[PBEsol] Mg4HfSnO8 (space group F-43m): total (electronic + ionic) dielectric constant = 9.4
[r2SCAN+D3(BJ)-ATM] monoclinic CaSi2O5: total (electronic + ionic) dielectric constant = 9.7
[r2SCAN] Cu2InGaS4 (space group I-4): total (electronic + ionic) dielectric constant = 9.2
[r2SCAN+D3(BJ)-ATM] GaSiO3 (space group P-31m): total (electronic + ionic) dielectric constant = 7.7